Formula; Space group; System; Theory; Remark; Result
gaseous MoCp(CO)2⁺; -; triplet, cation of: dicarbonyl(cyclopentadienyl)molybdenum; B2GP-PLYP-D3(BJ)//ωB97X-D3(BJ); a ground state's spin is unsure; electronic energy of the S = 2 state relative to the S = 1 state 0.62 eV
Mo₂CoB₂; Immm; -; HSE06 hybrid DFT; "not checked against measurements; this method has a lower state, which isn't used"; "ρ₀λ product along a (constant mean free path approximation) 11.2 ×10⁻¹⁶ Ω m²; b-axis ρ₀λ figure of merit in the constant-mean-free-path approximation 7.47 ×10⁻¹⁶ Ω m²; product of bulk resistivity and electron mean free path for current along c, with constant mean free path 14.8 ×10⁻¹⁶ Ω m²; direction-averaged ρ₀λ product (constant mean free path approximation) 10.3 ×10⁻¹⁶ Ω m²"
N_O in a-InGaZnO₄; -; on a threefold-coordinated O site with Ga (1.85, 1.86 Å) and Zn (2.11 Å) neighbors in the pristine host; r2SCAN meta-GGA; "a learned potential made the glass; not checked against measurements, and a related check on crystals missed; one site in one model"; "energy of the oxygen vacancy filling reaction with half a molecule of N₂ (defect charge 0 unfilled and -1 filled, Fermi level at the conduction band minimum, negative if favoured) 0.45 eV; energy of the oxygen vacancy filling reaction with half a molecule of N₂ (defect charge +2 unfilled and -1 filled, Fermi level at the conduction band minimum, negative if favoured) 0.66 eV"
hydroxylated monoclinic ZrO2(-111), with 4.5 bridging OH per nm²; -; reaction O-H* + HfCp(OMe)3 → O-Hf(OMe)3* + CpH (HfCp(OMe)3 = (cyclopentadienyl)trimethoxohafnium), 1.33 nm² cell; rev-vdW-DF2//r²SCAN+rVV10; not checked against measurements; "energy of the adsorbed products relative to the separated reactants -2.86 eV; overall reaction energy, separated reactants to separated products -2.26 eV; by-product desorption energy 0.59 eV"
the reaction SiH2Cl2* → SiHCl2* + H* on Si-terminated TiSi(210) (axes b < c < a); -; -; harmonic transition-state theory on optB88-vdW//rev-vdW-DF2; "the same calculation in rev-vdW-DF2 missed its lab check on barriers; it probably has a faster way to split"; "log10 of the forward rate constant in s⁻¹ at 200 °C 13.0; log10 of the forward rate constant in s⁻¹ at 300 °C 13.1; log10 of the forward rate constant in s⁻¹ at 400 °C 13.0; log10 of the reverse rate constant in s⁻¹ at 300 °C, per site at unit coverages 11.0; log10 of the probability of reaction per surface impingement from the gas at 300 °C 0.0"
Ru at the Σ19 (116)[1-10] symmetric tilt grain boundary in bcc Mo; -; substituting for Mo 2.3 Å from the boundary plane, one solute atom per 0.61 nm²; r2SCAN meta-GGA; this method missed its lab check; segregation energy ΔE_seg from a bulk Mo substitutional site (negative if bound) -0.53 eV
W(CO) adsorbed on Si-terminated tetragonal WSi2(112); -; -; r²SCAN+rVV10//rev-vdW-DF2; the same calculation in rev-vdW-DF2 missed its lab check; formation energy referenced to solid W and gas-phase CH₄, H₂O and H₂ 2.25 eV
Ta on Mo's site in free-standing monolayer 2H-MoSe2; -; -; rev-vdW-DF2; -; preferred charge state when the Fermi level lies at the middle of the band gap -1 e
gas-phase dissociative electron attachment e⁻ + AsH2(OMe) → AsH2⁻ + OCH3; -; -; ωB97M-V//ωB97X-D3(BJ); not checked against measurements; thermodynamic threshold energy at 0 K 1.58 eV
amorphous Al₂O₃ surface with an OH density of 7.2 nm⁻²; -; tetrakis(ethylmethylamido)hafnium adsorbed, supercell area of 2.22 nm²; r²SCAN+rVV10; "includes a surface proton's move; one patch of a glass that a learned potential made; the slab has a lower form"; "nearest-neighbour distance from the molecule's N to surface Al 2.02 Å; nearest-neighbour distance from the molecule's N to surface H 1.87 Å; maximum relative elongation of the molecule's Hf–N bonds on adsorption 9 %; total Bader charge of the adsorbed molecule 0.08 e"
gas-phase reaction Ta(CF3)Cl4 → Ta(CF3)Cl3 + Cl; -; -; a collision-limit estimate on r²SCAN-D4//PBE0-D3(BJ); not checked against measurements; "log10 of an upper bound on the high-pressure rate constant in s⁻¹ at 200 °C -24.0; log10 of an upper bound on the high-pressure rate constant in s⁻¹ at 300 °C -16.8; log10 of an upper bound on the high-pressure rate constant in s⁻¹ at 400 °C -11.8"
α-AlF₃(01-12) with an added AlF₃ monomer; -; reaction Al* + F* + Hacac(g) → Al(acac)* + HF(g) at the added Al atom (originally bonded to 5 F), cell area 1.92 nm²; RPBE//r²SCAN+rVV10; "not checked against measurements; a state may be metastable"; reaction energy of the ligand uptake step 0.52 eV
the gas-phase dissociative electron attachment e⁻ + RuMe → Ru⁻ + CH3; -; -; ωB97M-V//ωB97X-D3(BJ); "not checked against measurements; an atom's spin-orbit lowering may be too small"; thermodynamic threshold energy at 0 K 1.40 eV
clean (0001) surface of ruthenium; -; "reaction Ru(chd)(CO)3 → Ru(chd)(CO)2* + CO* (Ru(chd)(CO)3 = tricarbonyl(1,3-cyclohexadiene)ruthenium) at a full inhibitor layer of butanal (bound by butanal → C4H7O* + ½ H2; 3.8 per nm²), less one molecule per cell,, supercell area of 1.57 nm²"; rev-vdW-DF2//r²SCAN+rVV10; "not checked against measurements; the inhibitors move aside, over an unknown barrier"; energy of the adsorbed products relative to the separated reactants -2.76 eV
2-atom Co cluster on TiN(111) terminated by a complete NH layer at the positions of the next N layer; -; no reaction with the surface; r²SCAN+rVV10; "this method missed its lab check; rests on an intact structure that is metastable against reacting with the surface; an idealized termination"; energy of the heaped or upright form less the flat-lying form 1.22 eV
gaseous HfCl2(NEtMe)⁺; -; singlet, rearranged, cation of: dichloro(ethylmethylamido)hafnium; ωB97X-D3(BJ); -; "d_min(Hf–Cl) 2.297 Å; internuclear separation R(Hf–N) 1.935 Å"